First-principles data

Crystal	Symmetry	System	Functional	Remark	Result
AlInP$_{2}$	Cm	-	r²SCAN	-	theoretical density 3.680 g cm⁻³; average distance from each atom to its closest neighbor 2.428 Å; a-axis lattice constant 17.54 Å; cell parameter along the b axis 4.018 Å; cell length c 8.042 Å; β angle of the conventional unit cell 103.3 degrees
β-BFO(100) surface	Pnma	11.1 Å thick film	r²SCAN+rVV10	not the ground state	electron affinity χ 4.76 eV
In$_{3}$Pd$_{2}$Sc$_{3}$	P$\bar{6}$2m	-	PET-MAD-S 1.6 (machine-learned potential)	-	Voigt–Reuss–Hill shear modulus 49.74 GPa; E$_{VRH}$ 123.1 GPa; elastic stiffness constant C$_{11}$ 151.4 GPa; elastic stiffness constant C$_{12}$ 54.98 GPa; elastic stiffness constant C$_{13}$ 48.33 GPa; elastic stiffness constant C$_{33}$ 108.4 GPa
Ti$_{5}$Se$_{4}$(110) surface	I4/m	20.3 Å thick film	GGA-PBEsol	-	surface energy σ 0.65 J/m²
IrRu$_{2}$Sc$_{3}$	-	slab model of the (10$\bar{1}$0) surface, ~8 Å thick ({211} of the parent cubic lattice), outermost Ir replaced by Rh	GGA-PBEsol	-	average distance from each atom to its closest neighbor 2.630 Å; vertical distance between the top and bottom atoms 6.384 Å; distance from a substituted site to the nearest host atom in the film 2.555 Å
AlTa$_{3}$	Pm$\bar{3}$n	-	r²SCAN+rVV10	-	density of states N(E) averaged over approximately E$_{F}$ ± 0.4 eV 1.127 states/eV per atom
MnZnGa2	P4/mmm	-	r²SCAN	-	density of states N(E) averaged over approximately E$_{F}$ ± 0.4 eV 0.244 states/eV per atom; maximum local spin moment 3.690 Bohr magnetons
Co$_{4}$MnGe$_{6}$(001) surface	I$\bar{4}$2m	12.8 Å thick film	GGA-PBEsol	-	electron work function 5.01 eV
Ga$_{3}$AuV$_{12}$	Pmmm	neutral gallium monovacancy (v$_{\mathrm{Ga}}$) (site 2 of 2), 32-atom supercell	HSE	-	density of states N(E) averaged over approximately E$_{F}$ ± 0.4 eV 0.820 states/eV per atom
HfWTe$_{4}$	Cm	-	rVV10	-	mean atomic volume 28.1 Å³ per atom
ScO (scandium monoxide)	R$\bar{3}$m	(11$\bar{2}$0) facet, 8.2 Å thick film	GGA-PBEsol	-	surface energy σ 1.19 J/m²
Sc$_{2}$SbBi	P6$_{3}$/mmc	yttrium dopant on a scandium site (YSc), 1 out of 16	r²SCAN	-	substitution energy E$_{sub}$ -0.35 eV
Al$_{2}$InAs$_{3}$(100) surface	Pmn2$_{1}$	12.3 Å thick film	PET-OMat-S (machine-learned potential)	-	surface energy σ 0.58 J/m²
hexagonal Sb$_{2}$Te	P$\bar{3}$m1	-	HSE06+D3(BJ)	-	density of states N(E) averaged over approximately E$_{F}$ ± 0.4 eV 0.108 states/eV per atom
Zn$_{3}$Ru(100) surface	I4/mmm	7.4 Å thick film	r²SCAN	-	average distance from each atom to its closest neighbor 2.538 Å; film thickness measured between the outermost atomic centers 6.000 Å; shortest interatomic distance 2.493 Å
Ga5P4Sb	R3m	As substituting for P (site 2 of 4), 1 in 16	HSEsol	-	theoretical widest gap in the density of states around E$_{F}$ 0.576 eV; theoretical energy gap between occupied and unoccupied states 0.576 eV
TiZrSb$_{2}$(100) surface	P2$_{1}$	11.0 Å thick film	HSE	doubtful: it includes the strain energy of another functional's geometry	surface energy σ 1.18 J/m²
Ti$_{3}$La$_{4}$O$_{12}$	R$\bar{3}$	barium dopant on a lanthanum site (BaLa) (6-fold site), 1 out of 12	PET-OMat-S+D3(BJ) (machine-learned potential)	-	substitution energy E$_{sub}$ 3.06 eV
AlNiPdRh(110) surface	F$\bar{4}$3m	8.4 Å thick film	HSE12s	-	theoretical electronic band gap 0.00 eV
IrSiTe	P2$_{1}$/c	-	GGA-PBEsol	-	mean atomic volume 19.1 Å³ per atom
Cu$_{5}$Ag(110) surface	Amm2	6.7 Å thick film	BEEF-vdW	-	density of states N(E) averaged over approximately E$_{F}$ ± 0.2 eV 0.328 states/eV per atom
Y2AuP2O	C2/m	-	HSE	doubtful: it includes the strain energy of another functional's geometry	formation enthalpy -1.82 eV/atom
orthorhombic CaZrO3	Pnma	As substituting for O (4-fold site), 1 in 24	LDA (VWN)	-	total spin magnetic moment of the cell 1 Bohr magnetons; maximum local spin moment 0.408 Bohr magnetons
AgNiSrGe(100) surface	P4/nmm	4.0 Å thick film	GGA-PBEsol	-	electron work function 3.98 eV